Simulation summary

When the Ta-Mo compound TaMo7 (I4/mmm) is calculated with EAM (force field), the cell volume per atom is 16 A^3/atom.
We ran r2SCAN on BeMg3TeS3 (Cm) and found that its highest Γ-point phonon frequency of the simulation cell is 468.9 cm^-1 and its ΔH_mix relative to BeMg3Te4 (Cm) and BeMg3S4 (Cm) is 78.89 meV per atom.
When CdZnGe2Sb4 (I-4) is calculated with HSE06, the formation energy is 0.0 eV/atom.
We ran r2SCAN on the magnesium gold gallium selenide MgAuGaSe3 (Cm) and found that its formation energy is -0.7 eV/atom.
When the Y-Ir-Zn compound Y3Ir2Zn (P4/mmm) (same cell size and shape as Y3Ir2Au) is calculated with r²SCAN+D3(BJ)-ATM (remark: doubtful), the DOS within ~0.2 eV of EF is 0.438 states/eV per atom.
We ran r2SCAN on the magnesium cadmium oxide MgCdO2 (C2/c) and found that its electron effective mass m* is 0.27 mₑ.
We ran LDA on aluminum tantalate (P2/c) and found that its calculated band gap is 3.7 eV.
When Cu2HgZrSe2Te2 (Fmm2) (+1% isotropic strain within the (100) plane) is calculated with r2SCAN, the longest Se–X distance (X = first-shell neighbor) is 2.760 angstrom and the (100) out-of-plane strain is -1.062 %.
When the Ca-Pd-Al compound CaPdAl6 (P4/mmm) (-2.4% isotropic strain within the (001) plane) is calculated with SG4, the cell volume per atom is 19 A^3/atom.
When beta1-trinickel silicide (+2% [110] uniaxial strain, lateral dimensions fixed) is calculated with AM05, the DOS within ~0.2 eV of EF is 0.572 states/eV per atom and the Fermi velocity averaged over the Fermi surface is 1.477 10⁵ m/s.
When the yttrium gold silicide YAuSi (P-6m2) is calculated with r2SCAN (remark: doubtful: it relaxed to a cell whose proportions differ from the given one's by over 8%), the lowest Γ-point phonon frequency excluding acoustic modes (imaginary reported as negative) is 78.59 cm^-1.
When CoNi2Ga (P4/mmm) (-3% uniaxial strain along [001]) is calculated with HSEsol, the DOS within ~0.2 eV of EF is 0.363 states/eV per atom, the spin polarization near EF is -49.06 %, the maximum local spin moment is 1.902 μB, the ΔE vs. the undeformed cell is 16.13 meV per atom and the uniaxial stress (tension positive) is -3.150 GPa.
We ran LDA on TaRh2Al (P4/mmm) and found that its calculated band gap is 0.0 eV.
We ran r2SCAN on YScPt4Al2 (P-6m2) and found that its DOS within ~0.2 eV of EF is 0.522 states/eV per atom.
When Mo3SnS7Te (P3m1) is calculated with rVV10, the cell volume per atom is 21 A^3/atom.
We ran PET-MAD-S 1.6 (machine-learned potential) on W2V2CN3 (Pm) and found that its shear modulus (VRH average) is 109.6 GPa, its Hill-averaged Young's modulus is 290.7 GPa, its isotropic Poisson ratio (VRH) is 0.327, its polycrystalline longitudinal sound velocity is 6.106 km s⁻¹, its isotropic aggregate VS is 3.098 km s⁻¹ and its ΘD (elastic) is 487.8 K.